DFT results

DFT-PBEsol predicts that polar orthorhombic (Pca2_1) HfO2, Zr on 50% of cation sites, dopants filling adjacent cation planes in turn, planes normal to the polar phase's c axis (Hf16Zr16O64 simulation cell under stress-free conditions, homogeneous 180° switching through the Pbcm structure with oxygen crossing the metal-atom planes) (remark: not checked against measurements) has a switching barrier of 152.6 meV per formula unit, an energy of the reversed state relative to the start, with the dopants left in place of 0.0 meV per formula unit and a spontaneous polarization (half the charge switched along c) of 67.0 μC/cm².

harmonic transition-state theory on r²SCAN+rVV10//rev-vdW-DF2 predicts that CHC(C)NCHC* dissociation into CCHNCC* and CH* on Ni(111) (remark: the same calculation in rev-vdW-DF2 missed its lab check on barriers) has a log10 of the forward rate constant in s⁻¹ (200 °C) of 6.0, a log10 of the forward rate constant in s⁻¹ (300 °C) of 7.3, a log10 of the forward rate constant in s⁻¹ (400 °C) of 8.2 and a log10 of the backward rate constant in s⁻¹ (300 °C, per site at unit coverages) of 4.7.

r²SCAN+rVV10 on rev-vdW-DF2 geometries gives an ordered monolayer of the amine C18H39N (R-NH2 → RNH2*, R = octadecyl) on bare TiN(100) (remark: this kind of calculation missed its lab check) a packing density with the lowest energy per molecule (out of 3.2, 3.74 and 4.48) of 3.20 molecules/nm².

r²SCAN+rVV10 predicts that one NO molecule in amorphous organosilicate dielectric (SiCOH) averaging 0.67 methyl groups per silicon atom (simulated as Si27C18O45H54) (remark: not checked against measurements; the glass is a bond-switching model; the search can miss sites where the gas takes an electron or reacts; in some cells one of the path's saddles is unconfirmed, so the barrier may be too low, or the top is approximate, as no saddle converged, or what the saddle joins is unconfirmed, or a structure isn't fully relaxed) has a barrier to diffusion (highest point of the easiest path through the glass, relative to the lowest site, median over 5 cells) of 0.36 eV and a barrier to diffusion with zero-point energy (highest point of the easiest path through the glass, relative to the lowest site, median over 5 cells) of 0.36 eV.

DFT-r2SCAN gives interstitial Cu in monoclinic HfO2 (space group P21/c) (net spin 1 μB at charge 0 and 0 μB at charge -1) (remark: one charge is never the lowest (negative U)) a mass-weighted displacement ΔQ between the charge states (0/-1) of 2.59 amu^½ Å and a largest displacement of an atom between the charge states (0/-1) of 0.16 Å.

optB88-vdW//rev-vdW-DF2 gives the reaction Al(acac)(CH3)2* → Al(acac)(CH3)* + CH3* on Al/Rh-terminated RhAl(110) (acac: acetylacetonate) (remark: this method puts whole depositions too far uphill) a reaction energy (each species adsorbed separately) of -0.31 eV.

DFT-r2SCAN gives Ge-doped β-Ga2O3 (C2/m, 4.17% of Ga sites substituted, 1.6×10²¹ cm⁻³) (periodic array of neutral dopants, site beside 4 O, at the undoped r2SCAN lattice, site symmetry m) (remark: not checked against measurements; another form is close in energy, and other methods may prefer it) a mean nearest-neighbor distance of Ge of 1.784 Å, a shortest nearest-neighbor distance of Ge of 1.774 Å, a longest nearest-neighbor distance of Ge of 1.796 Å, a displacement of Ge from the lattice site of 0.01 Å, a mean nearest-neighbor distance of the replaced atom in the undoped host of 1.847 Å and a mean linear lattice strain if the cell were freed of 0.286 %.

rev-vdW-DF2 predicts that CH2NH* on mixed Ru/Si-terminated RuSi(110) (CsCl structure) (remark: this method missed its lab check) has an adsorption energy (negative if bound) of -1.26 eV and a formation energy (against CH4(g), NH3(g) and H2(g)) of 1.15 eV.